Computed values

With r2SCAN+U, we obtain for NiMnO3 [R3c] a density ρ of 5.72 g/cc and a decomposition energy ΔE$_{d}$ (compound minus competing phases) of 72 meV per atom.
With r2SCAN+rVV10, we obtain for Ca$_{4}$(O$_{2}$)F$_{6}$ [Cmmm] a density ρ of 3.23 g/cc, a decomposition energy ΔE$_{d}$ (compound minus competing phases) of 34 meV per atom and an E$_{coh}$ of 5.40 eV/atom.
With r2SCAN+rVV10, we obtain for WTeSe [P-3m1] a density ρ of 9.35 g/cc, a decomposition energy ΔE$_{d}$ (compound minus competing phases) of 51 meV per atom and an E$_{coh}$ of 4.82 eV/atom.
With r2SCAN+rVV10, we obtain for Ag2Al [Cmcm] a density ρ of 8.28 g/cc, a decomposition energy ΔE$_{d}$ (compound minus competing phases) of 5 meV per atom, an E$_{coh}$ of 3.41 eV/atom and a D(E$_{F}$) of 0.26 per eV per atom. Experimentally, Ag2Al (Mg type (hP2), P63/mmc) has a density of 8.12 g/cm³.
With r2SCAN+U+rVV10, we obtain for copper chloride (CuCl$_{3}$) [P-1] a density ρ of 3.13 g/cc.
With r2SCAN+rVV10, we obtain for CsGaSe$_{2}$-mC64 a density ρ of 4.75 g/cc, a decomposition energy ΔE$_{d}$ (compound minus competing phases) of -63 meV per atom and an E$_{coh}$ of 3.47 eV/atom.
Calculations on Li$_{2}$TaNbRh$_{2}$In$_{2}$ [R3m] with r²SCAN yield a density ρ of 9.57 g/cc and a decomposition energy ΔE$_{d}$ (compound minus competing phases) of 25 meV per atom.
Calculations on Lu2SnS5 [Imm2] with r²SCAN yield a density ρ of 5.21 g/cc, a decomposition energy ΔE$_{d}$ (compound minus competing phases) of 32 meV per atom and an E$_{coh}$ of 4.94 eV/atom.
Calculations on Tl3VO4 [I-43m] with r²SCAN yield a density ρ of 7.92 g/cc, a decomposition energy ΔE$_{d}$ (compound minus competing phases) of 88 meV per atom and an E$_{coh}$ of 4.38 eV/atom.
Calculations on vanadium molybdenum silicide (V$_{4}$Mo$_{2}$Si$_{5}$) [Ibam] with r²SCAN yield a density ρ of 6.18 g/cc, a decomposition energy ΔE$_{d}$ (compound minus competing phases) of 16 meV per atom, an E$_{coh}$ of 5.38 eV/atom and a D(E$_{F}$) of 0.67 per eV per atom.
Calculations on lithium beryllium vanadium nitride (LiBe$_{4}$V$_{3}$N$_{8}$) [P-4] with r²SCAN yield a density ρ of 3.50 g/cc, a decomposition energy ΔE$_{d}$ (compound minus competing phases) of 88 meV per atom and an E$_{coh}$ of 5.33 eV/atom.
With r²SCAN, we obtain for LaGa2N3 [Cmc21] a density ρ of 6.34 g/cc, a decomposition energy ΔE$_{d}$ (compound minus competing phases) of 48 meV per atom and an E$_{coh}$ of 4.91 eV/atom.
Calculations on B1 LaP with r²SCAN yield a density ρ of 5.04 g/cc, a decomposition energy ΔE$_{d}$ (compound minus competing phases) of -235 meV per atom and an E$_{coh}$ of 5.48 eV/atom. Experimentally, it has a density of 5.18 g/cm³ (cubic) and a cohesive energy of 1050 kJ/mol, or 5.441 eV per atom (heats of formation).
Calculations on YB$_{2}$C$_{2}$ [P4/mbm] with r²SCAN yield a density ρ of 4.39 g/cc, a decomposition energy ΔE$_{d}$ (compound minus competing phases) of -48 meV per atom, an E$_{coh}$ of 6.88 eV/atom and a D(E$_{F}$) of 0.18 per eV per atom.
With r²SCAN, we obtain for lanthanum nickel oxide (La$_{4}$Ni$_{3}$O$_{10}$) [Cmce] a density ρ of 7.15 g/cc, a decomposition energy ΔE$_{d}$ (compound minus competing phases) of -2 meV per atom, an E$_{coh}$ of 6.11 eV/atom and a D(E$_{F}$) of 0.11 per eV per atom. Experiment gives La4Ni3O10 (Fmmm) a density of 7.16 g/cm³ (powder, 298 K, from literature cell parameters, X-ray density).
Calculations on tantalum niobium sulfide (TaNb$_{3}$S$_{8}$) [P-6m2] with vdW-DF-cx yield a density ρ of 5.16 g/cc, a decomposition energy ΔE$_{d}$ (compound minus competing phases) of 17 meV per atom and a D(E$_{F}$) of 0.91 per eV per atom.